Calculated properties

Compound; Space group; System; Theory; Remark; Result
Ga3AlP3Sb; R3m; neutral missing Sb atom (V(Sb)), 32-atom supercell; vdW-DF2; doubtful: the moment doesn't fit the electron count, so bands are partly filled on this k-mesh; "cell spin magnetic moment 0.788 μB; maximum atom-resolved spin moment 0.086 μB"
Y3Zn2Si4; C2/m; (001) surface, 15.7 Å film; HSE06; -; workfunction 4.32 eV
Al2PAs; I-42d; -; PBEsol; doubtful; electron effective mass m* 0.31 m_0
Nb4InGaB2; P-6m2; substitutional Cd impurity at the In site (Cd(In)), sublattice concentration 1/4; PBEsol; -; density of states N(E) averaged over approximately E_F ± 0.4 eV 0.358 states/eV per atom
PtSeO4; Cmcm; -; HSE06; -; "lattice constant a 6.511 Å; lattice constant b 6.905 Å; lattice parameter c 6.362 Å; calculated density 7.850 g/cc; average distance from each atom to its closest neighbor 1.844 Å; mean interatomic distance between selenium and its 2 nearest neighbouring atoms 1.682 Å"
Fe2CoNi(11-20); R3m; thickness t = 3.7 Å; HSE06; -; "density of states N(E) averaged over approximately E_F ± 0.2 eV 0.153 states/eV per atom; spin polarization ratio near the Fermi energy 27.56 %; maximum atom-resolved spin moment 3.271 μB"
CaMgY2(110); P4/mmm; thickness t = 5.3 Å; WC; -; density of states N(E) averaged over approximately E_F ± 0.2 eV 1.391 states/eV per atom
Mn3Rh(111); Pm-3m; thickness t = 4.1 Å; PBEsol; -; "average distance from each atom to its closest neighbor 2.296 Å; film thickness measured between the outermost atomic centers 2.048 Å; minimum nearest-neighbour distance 2.251 Å"
Zr5Ge3N; P63/mcm; substitutional Hf impurity at the Zr site (Hf(Zr)) (8-fold site), 3.33% Hf-doped; HISS; -; density of states N(E) averaged over approximately E_F ± 0.4 eV 0.316 states/eV per atom
CdZnS2(010); Cm; thickness t = 3.9 Å; HSE06; -; theoretical lowest direct bandgap 3.414 eV
Sr2PdZn; R3m; -; LDA; doubtful: it includes the strain energy of another functional's geometry; ΔH_f -0.38 eV atom⁻¹
MnCoSn4; -; (100)-cut slab, ~10 Å thick, outermost Sn replaced by In; PBEsol; -; "average distance from each atom to its closest neighbor 2.614 Å; thickness between the outermost atoms 8.817 Å; d_NN between a substituted site and the rest of the film 2.600 Å"
MoPt(101); P4/mmm; thickness t = 4.5 Å; r2SCAN+SOC; doubtful; density of states N(E) averaged over approximately E_F ± 0.2 eV 1.094 states/eV per atom
CsScGeBr6; P312; (11-20) surface, 14.0 Å film; PBEsol; -; E_surf 0.13 J m-2
NaAg2Cl3(100); I4/mmm; thickness t = 7.8 Å; r2SCAN; -; EA 3.42 eV
LaGaSe2(110); Pmc21; thickness t = 10.2 Å; PBEsol; -; EA 3.62 eV